Formula & Symmetry & System & Theory & Remark & Result \\
\hline
Ga3Al2P3Sb2 & R3m & (11-20) surface, 4.0 Å film & MACE-MPA-0 (machine-learned potential) & - & surface energy 0.46 J/m² \\
Ni6InSn & P-6m2 & neutral In-on-Ni antisite (site 1 of 2), 24-atom cell, from the pure elements & r2SCAN & - & formation energy 0.84 eV \\
Y2CuSe & Cmcm & - & HSE06 & - & computed band gap 0.00 eV \\
TaWGe2Si2 & P4/mmm & - & r2SCAN & - & density of states within about 0.2 eV of the Fermi level 0.221 states/eV per atom \\
Sn4Cd3HgSe8 & R3m & - & LDA & doubtful: it includes the strain energy of another functional's geometry & formation energy -0.25 eV per atom \\
MnPt4Pd3 & I4/mmm & O_i^× defect, periodic cell with 32 atoms & HISS & - & density of states within about 0.4 eV of the Fermi level 0.418 states/eV per atom; spin polarisation near the Fermi level -27.65 %; net spin moment of the cell 26.33 μB; largest spin moment on one atom 4.437 μB \\
SnSi2Ge3(100) slab & C2/m & H-capped slab of thickness 17.2 Å & LDA & doubtful: it includes the strain energy of another functional's geometry & surface energy relative to the bulk and H2 molecules 0.190 J/m² \\
Heusler TaCo2Al & - & Bi_Ta defect, site fraction 1/8 & r²SCAN+rVV10 & - & substitution energy 3.38 eV \\